Simulation summary

crystal & symmetry & method & formation energy from the elements [eV per atom] & measured \\
\hline
B1 titanium carbide & - & RPBE & -0.78 & formation enthalpy = -43.9 kcal/mol (B1, 298 K) \\
Bi6 Cu3 I1 S10 & Pnma, #62 & HSEsol & -0.38 & - \\
Fe$_2$As (diiron arsenide) & P4/nmm, #129 & DFT-HSE06 & -0.09 & - \\
B31 nickel monosilicide & - & DFT-HSE06 & -0.52 & formation enthalpy = -20.6 kcal/mol (298 K) \\